First-principles data

Q: What does M08-HX give for Na2SiSe3 (space group Cmc21) (+0.5% biaxial strain in the (001) plane)?
A: The calculated minimum vertical band gap is 5.284 eV.

Q: What does HSE06 give for Hg2Cd4SeSTe4 (space group C222) (+0.5% biaxial strain in the (001) plane)?
A: The calculated minimum vertical band gap is 0.733 eV, the E_strained − E_unstrained is 0.171 meV/atom and the mean biaxial stress (tension positive) is 0.216 GPa.

Q: What does MGGAC give for Cd6S5Te (space group R3) (at 1.5 GPa)?
A: The calculated minimum vertical band gap is 2.037 eV.

Task: estimate the evGW0@r2SCAN result for AuCdF5 (space group P-1).
Answer: calculated minimum vertical band gap 6.898 eV

Q: What does GW (G0W0 from HSE06) give for CaZrSi2O7 (space group C2)?
A: The calculated minimum vertical band gap is 7.895 eV.

Task: estimate the evGW0@PBEsol result for HfGeN2O (space group Cc).
Answer: calculated minimum vertical band gap 5.030 eV

Task: estimate the SCAN+rVV10 result for silver lanthanum double tungstate (space group I-4).
Answer: calculated minimum vertical band gap 3.405 eV

Task: estimate the RS-DDH result for monogermane (space group P212121).
Answer: calculated minimum vertical band gap 8.751 eV and median energy of optical transitions 11.36 eV

Q: What does GW (G0W0 from PBEsol) give for ZnCdMg2Te4 (space group Cm) (-1% uniaxial strain along [001])?
A: The calculated minimum vertical band gap is 2.289 eV.

Task: estimate the HSE06 result for Ag4Cd2SiGeS8 (space group Pm) (+1% biaxial strain in the (001) plane).
Answer: calculated minimum vertical band gap 2.029 eV, E_strained − E_unstrained 1.220 meV/atom and mean biaxial stress (tension positive) 0.828 GPa

Q: What does PBEsol give for RbKOsO2F4 (space group Cm)?
A: The calculated minimum vertical band gap is 1.160 eV.

Task: estimate the CAM-B3LYP result for Zn3Mg2S2O3 (space group P1).
Answer: calculated minimum vertical band gap 5.849 eV

Q: What does B3LYP give for Na2Sb2TeSe3 (space group P1)?
A: The calculated minimum vertical band gap is 1.851 eV.

Task: estimate the HSE06+D3(BJ) result for C14H10N4O4 (space group P-1) (at 1 GPa).
Answer: calculated minimum vertical band gap 4.134 eV

Task: estimate the r2SCAN result for VCu2NaSe4 (space group P-42m).
Answer: calculated minimum vertical band gap 1.084 eV

Q: What does GW (G0W0 from PBE) give for SiGeO4 (space group Cmmm)?
A: The calculated minimum vertical band gap is 5.700 eV.